DFT results

crystal & space group & case & method & remark & lowest Γ-point phonon frequency excluding acoustic modes (imaginary reported as negative) [1/cm] \\
\hline
InSnSb & P3m1 & +0.75% uniaxial strain along [0001] & PBEsol & - & 84.45 \\
Zn5S2SeTe2 & R3m & - & MACE-MPA-0+D3(BJ) (machine-learned potential) & - & 26.49 \\
NbCuNi6 & Cmmm & - & r2SCAN & - & 88.33 \\
MgMn$_2$Au$_3$ & P4/mmm & - & HSE06 & not the ground state & 59.80 \\